Calculated properties

[r²SCAN+rVV10] Ca(ClO₄)₂·4H₂O (No. 2): energy spacing of the two uppermost valence bands = 0.03 eV
[DFT-r2SCAN] SrAl₁₂O₁₉ (strontium hexaaluminate) (No. 186): energy spacing of the two uppermost valence bands = 0.00 eV
[r²SCAN+rVV10] C₉H₁₁Cl₃N₂O₃ (No. 2): energy spacing of the two uppermost valence bands = 0.01 eV
[r²SCAN+rVV10] PSe (No. 12): energy spacing of the two uppermost valence bands = 1.34 eV
[DFT-r2SCAN] KIn(BF₄)₂ (No. 147): energy spacing of the two uppermost valence bands = 2.42 eV
[r²SCAN+rVV10] double perovskite Cs₂AgAuCl₆ (No. 139): energy spacing of the two uppermost valence bands = 1.11 eV
[DFT-r2SCAN] Sr₄Ti₃O₁₀ (No. 139): energy spacing of the two uppermost valence bands = 0.00 eV
[DFT-r2SCAN] YInTeO₆ (No. 163): energy spacing of the two uppermost valence bands = 0.00 eV
[r²SCAN+rVV10] C₁₂H₁₆INO₂S (No. 4): energy spacing of the two uppermost valence bands = 0.00 eV
[DFT-r2SCAN] Mg₂(OH)₃Cl (No. 62): energy spacing of the two uppermost valence bands = 0.00 eV
[r²SCAN+rVV10] C₁₁H₁₀N₂O₂S₂ (No. 2): energy spacing of the two uppermost valence bands = 0.03 eV
[DFT-r2SCAN] Cs₂SrPa₂O₇ (No. 139): energy spacing of the two uppermost valence bands = 0.07 eV
[DFT-r2SCAN] NaSiBO₄ (No. 173): energy spacing of the two uppermost valence bands = 0.07 eV
[r²SCAN+rVV10] CsRbAuCl (No. 160): energy spacing of the two uppermost valence bands = 0.96 eV
[r²SCAN+rVV10] RbNaSrCl4 (P21/m): energy spacing of the two uppermost valence bands = 0.01 eV
[DFT-r2SCAN] K3BiO4 (P-1): energy spacing of the two uppermost valence bands = 0.02 eV
[r²SCAN+rVV10] Tl3Pm2YSe6 (C2/m): energy spacing of the two uppermost valence bands = 1.03 eV
[DFT-r2SCAN] melilite-type Y₂Be₂SiO₇: energy spacing of the two uppermost valence bands = 0.00 eV
[DFT-r2SCAN] CsHS2O7 (P-1): energy spacing of the two uppermost valence bands = 0.01 eV
[r²SCAN+rVV10] Rb3Ge2Br7 (P21/c): energy spacing of the two uppermost valence bands = 0.00 eV
[r²SCAN+U] Hg₅CrO₆ (No. 15): energy spacing of the two uppermost valence bands = 0.06 eV
[DFT-r2SCAN] BaHg₂O₂Cl₂ (No. 127): energy spacing of the two uppermost valence bands = 0.00 eV
[DFT-r2SCAN] WO₃ (tungsten trioxide) (No. 57): energy spacing of the two uppermost valence bands = 0.04 eV
[r²SCAN+rVV10] Cs₃AgS₂ (No. 167): energy spacing of the two uppermost valence bands = 0.00 eV